Cr4Se8Si (F-43m) by DFT-r2SCAN => mean Bader basin volume (Cr) 10.8 Å³, mean Bader basin volume (Si) 10.6 Å³, mean Bader basin volume (Se) 28.6 Å³
SrGe2F6 (C2/m) by r²SCAN+rVV10 => shear modulus 15.4 GPa, Young's modulus 40.5 GPa, Poisson ratio 0.32, density 4.00 g/cm³, hydrostatic bulk modulus 34.6 GPa, universal anisotropy index 4.4
Fe5Si3 (Cmmm) by DFT-r2SCAN => elastic constant (C44) 136 GPa, elastic constant (C55) 179 GPa, elastic constant (C66) 174 GPa
As4CdIn4S (R3m) by r²SCAN+rVV10 => bulk modulus 60 GPa